DFT results

Within r2SCAN+rVV10, As adatom on free-standing monolayer 2H-MoS2 is found to have a thermodynamically stable charge state with the Fermi level at mid-gap of 0.00 e. an adatom of Cl on the S face on free-standing monolayer WSSe (Janus 2H) was studied in dielectric-dependent range-separated hybrid r2SCAN, where its thermodynamically stable charge state with the Fermi level at mid-gap equals 0.00 e, its most positive thermodynamically stable charge equals 1 e and its lowest accessible stable charge state q equals -1 e. Within rev-vdW-DF2, Nb interstitial inside the layer of free-standing monolayer 2H-WS2 is found to have a thermodynamically stable charge state with the Fermi level at mid-gap of 0.00 e. Within r2SCAN+rVV10, the adsorbed F atom on suspended monolayer SnSe with the puckered, black-phosphorus-like structure is found to have a thermodynamically stable charge state with the Fermi level at mid-gap of -1 e. Within rev-vdW-DF2, an adjacent in-plane (N_Te)2 pair in free-standing monolayer 2H-MoTe2 is found to have a thermodynamically stable charge state with the Fermi level at mid-gap of 0.00 e. Within HSE06, Mo(Mg) in ordered Mg0.125Zn0.875Se [F-43m] (atomically ordered alloy, each species in equilibrium with its pure elemental phase) (remark: a hybrid suits this metal reservoir poorly; not checked against measurements) is found to have an equilibrium charge state for a mid-gap Fermi level of 1 e, a formation energy in the +2 charge state with the Fermi level at the valence band maximum of 1.73 eV and a formation energy in the +1 charge state with the Fermi level at the valence band maximum of 2.68 eV. As(O) in ordered Hf0.5Zr0.5O2 [P-1] (ordered alloy, 2i site coordinated by 1 Hf, 2 Zr and 1 O (mean distance 2.20 Å), elemental reservoirs) was studied in r2SCAN with HSE06 band edges (remark: not checked against measurements), where its equilibrium charge state for a mid-gap Fermi level equals 2 e. Ni_ad on free-standing ML GaTe was studied in rev-vdW-DF2 (remark: a further charge may be stable), where its thermodynamically stable charge state with the Fermi level at mid-gap equals 0.00 e. Within dielectric-dependent range-separated hybrid r2SCAN, Nb_Pd point defect in a free-standing Cairo-pentagonal PdSe2 monolayer is found to have a thermodynamically stable charge state with the Fermi level at mid-gap of 0.00 e, a most positive thermodynamically stable charge of 1 e and a lowest accessible stable charge state q of -1 e. an adatom of Al on free-standing monolayer antimonene (buckled honeycomb) was studied in HSE06, where its thermodynamically stable charge state with the Fermi level at mid-gap equals 0.00 e, its most positive thermodynamically stable charge equals 1 e and its lowest accessible stable charge state q equals -1 e. Ni-for-S substitution in a freestanding 1T-phase HfS2 monolayer was studied in dielectric-dependent range-separated hybrid r2SCAN (remark: a further charge may be stable), where its thermodynamically stable charge state with the Fermi level at mid-gap equals 1 e, its most positive thermodynamically stable charge equals 2 e and its lowest accessible stable charge state q equals 0.00 e. Within r2SCAN+rVV10, the titanium adatom defect on an unsupported 2H-WSe2 monolayer with 4% in-plane biaxial tensile strain is found to have a thermodynamically stable charge state with the Fermi level at mid-gap of 1 e.